Computed values

1. MoCl4 adsorbed on Mo/N-terminated β-Mo2N(001): detailed balance with unit sticking on optB88-vdW//rev-vdW-DF2 (remark: the same calculation in rev-vdW-DF2 missed its lab check on binding energies) log10(kd/s⁻¹) for desorption at 200 °C -44.2, log10(kd/s⁻¹) for desorption at 300 °C -33.3, log10(kd/s⁻¹) for desorption at 400 °C -25.6